| Formula | Symmetry | System | experiment | Method | Remark | Result |
|---|---|---|---|---|---|---|
| rhombohedral AuCoO$_2$ | R-3m | (11-20) surface, 10.0 Å thin film | - | r²SCAN+rVV10 | - | vacuum work function 4.95 eV |
| tetragonal Fe$_2$Mn$_2$Ni$_3$Pd | P4/mmm | (110) surface, 9.3 Å thin film | - | r2SCAN | - | theoretical E$_g$ 0.00 eV |
| CaLa4Te5 | I4/mmm | neutral La-on-Te antisite (next to 4 Ca and 2 La), 50-atom cell | - | HSE03 | - | average DOS within approximately ±0.4 eV of the Fermi level 0.515 states/eV per atom |
| ZrTe | P-6m2 | Ca substituting for Zr, 5.56% Ca | - | r2SCAN | - | lattice parameter a 3.826 Å; c lattice constant 3.880 Å; doped-site bond distance d$_{avg}$, averaged over the 6 nearest neighbours 2.992 Å; volume change per atom 1.313 % |
| cubic AlIrV$_6$ | Pm-3 | neutral vanadium-on-Ir antisite, cell size N$_{atoms}$ = 32 | - | mBEEF | - | average DOS within approximately ±0.4 eV of the Fermi level 0.889 states/eV per atom |
| cubic CuNi$_4$Se$_8$ | F-43m | - | - | SevenNet-0 (machine-learned potential) | without LO-TO splitting | ω$_{max}$(Γ) 251 1/cm |
| trigonal ordered Hg$_{0.125}$Zn$_{0.875}$S$_{0.75}$Se$_{0.25}$ | P3m1 | neutral Zn vacancy ($\mathrm{V_{Zn}}$) (site 6 of 7), cell size N$_{atoms}$ = 48 | - | PBEsol | doubtful: the moment doesn't fit the electron count, so bands are partly filled on this k-mesh | theoretical widest band gap in the vicinity of the Fermi level 1.092 eV; theoretical energy gap between occupied and unoccupied states 0.000 eV |
| hexagonal AsCeNi | P-6m2 | - | - | TASK | - | maximum atom-resolved spin moment 0.861 μB |
| monoclinic Al$_2$Cu$_4$Ni | Cm | (010) surface, 8.9 Å thin film | - | r2SCAN | - | specific surface energy 1.80 J m-2 |
| Mn$_2$S$_6$Ti | - | neutral Mn vacancy ($\mathrm{V_{Mn}}$) in a sheet, cell size N$_{atoms}$ = 27 | - | HSE06 | - | net spin magnetization integrated over the cell 15 μB; maximum atom-resolved spin moment 3.451 μB |
| monoclinic Si$_4$Ti$_3$Zr$_2$ | P2$_1$/c | Ga incorporated on the Si sublattice ($\mathrm{Ga_{Si}}$) (next to 1 Si, 5 Ti and 3 Zr), substitution level 1/16 | - | PBEsol | - | energy of substitution 1.01 eV |
| Co3CuAl2 | P4mm | (110) surface, 5.9 Å film | - | PBEsol+DMFT | - | maximum dynamically screened moment of a d shell in the paramagnetic state 1.093 μB; max. d-shell μ$_{inst}$ 1.620 μB; mass enhancement factor 2.784 |
| AgZn7Ga4 | P-3m1 | neutral Ag-on-Zn antisite (site 2 of 4), 48-atom cell | - | r2SCAN | - | avg. 1NN radial relaxation around the defect (+ outward, − inward) 0.024 Å; largest atomic shift in the host crystal 0.057 Å |
| L12 GeNi$_3$ | - | Au incorporated on the Ni sublattice ($\mathrm{Au_{Ni}}$), Au doping level: 8.33% | - | LDA | - | average DOS within approximately ±0.4 eV of the Fermi level 0.532 states/eV per atom |
| ordered ZrSe$_{0.5}$Te$_{1.5}$ | - | 2D slab | - | WC | - | IP 5.05 eV |
| tetragonal HfN$_5$VZr$_3$ | I4mm | - | - | r2SCAN | not the ground state | average DOS within approximately ±0.2 eV of the Fermi level 0.326 states/eV per atom; spin polarisation in the vicinity of the Fermi level 19.67 %; maximum atom-resolved spin moment 1.979 μB |
| Ba$_2$F$_6$Mg | - | film with its surfaces parallel to the (100) planes, thickness t ≈ 8 Å (ordered-cell indices) | - | HSE06 | - | theoretical lowest direct band-gap energy E$_{dir}$ 7.668 eV |
| tetragonal AuNdSb$_2$ | P4/nmm | (100) surface, 6.6 Å thin film | - | PBEsol | - | mean nearest-neighbour (NN) spacing 2.924 Å; film thickness (nucleus to nucleus) 5.098 Å; shortest interatomic distance d$_{min}$ 2.708 Å |
| VMo2TaS8 | Pmm2 | Bi substituting for Mo (site 2 of 2), 1 in 4 | - | OFR2 | doubtful: it includes the strain energy of another functional's geometry | energy of substitution 5.09 eV |
| AuGa2 | Fm-3m | (111) surface, 14.0 Å film | - | LDA | - | average DOS within approximately ±0.2 eV of the Fermi level 0.382 states/eV per atom |
| trigonal ordered Sn$_{0.25}$Si$_{0.75}$ | P3m1 | neutral Si vacancy ($\mathrm{V_{Si}}$) (site 5 of 9), cell size N$_{atoms}$ = 48 | - | HSE06 | - | average DOS within approximately ±0.4 eV of the Fermi level 0.104 states/eV per atom |
| tetragonal AuCu$_2$Mg | I4/mmm | - | - | r2SCAN | - | lattice parameter a 3.858 Å; c lattice constant 7.720 Å; ρ$_{calc}$ 10.07 g/cm³; mean nearest-neighbour (NN) spacing 2.728 Å; shortest interatomic distance d$_{min}$ 2.728 Å |
| Mg3CrN4 | Pmn21 | O substituting for N (site 2 of 3), 1 in 16 | - | TASK | - | net spin magnetization integrated over the cell 0.996 μB; maximum atom-resolved spin moment 1.079 μB |
| zinc-blende cadmium selenide | - | Ge incorporated on the Cd sublattice ($\mathrm{Ge_{Cd}}$), substitution level 1/16 | undoped CdSe (sphalerite, F-43m): band gap = 1.7 eV (300 K, direct) | sX-LDA | - | theoretical widest band gap in the vicinity of the Fermi level 0.958 eV; theoretical energy gap between occupied and unoccupied states 0.958 eV |
| tetragonal Ag$_2$InY$_3$ | P4/mmm | (101) surface, 10.3 Å thin film | - | HSE06 | - | vacuum work function 3.42 eV |
| tetragonal BaMgPt$_2$Zn | I-4m2 | neutral Zn vacancy ($\mathrm{V_{Zn}}$), supercell size: 25 atoms, reference: pure elements | - | PET-MAD-S 1.6 (machine-learned potential) | - | defect formation enthalpy ΔH$_f$ 1.65 eV |
| orthorhombic ordered InTe$_{0.5}$S$_{0.5}$ | Ima2 | - | - | r2SCAN | - | volume 29.8 Å^3/atom |
| rhombohedral FeLiO$_6$Ti$_2$ | R3 | - | - | r²SCAN+rVV10 | not the ground state | theoretical widest band gap in the vicinity of the Fermi level 1.825 eV; theoretical energy gap between occupied and unoccupied states 1.825 eV |
| Hg2ZnTe3 | Cc | (010) surface, 20.3 Å film | - | r2SCAN | - | IP 5.12 eV |
| triclinic As$_2$BiCd$_2$O$_{10}$Sb | P1 | - | - | PBEsol | - | conduction-band effective mass 1.25 m_e |
| tetragonal CdGaNi$_4$Ti$_2$ | P4/mmm | - | - | SG4 | - | average DOS within approximately ±0.4 eV of the Fermi level 0.981 states/eV per atom |
| trigonal CHfTeZr | P-3m1 | neutral C vacancy ($\mathrm{V_{C}}$) (next to 6 Zr), supercell size: 32 atoms, reference: pure elements | - | PBEsol | - | defect formation enthalpy ΔH$_f$ 2.97 eV |